Crystal	Case	Functional	Si-N distance at the transition state (a bond that the reaction forms, shorter of two) [Å]	Si-N distance at the transition state (a bond that the reaction forms, longer of two) [Å]	TS bond length of the scissile Si-N bond [Å]
bare β-Si3N4(0001)	reaction SiH(NMe2)3 → SiH(NMe2)2* + NMe2* (dissociative adsorption), 1.50 nm² supercell	r2SCAN+rVV10	1.74	1.85	2.86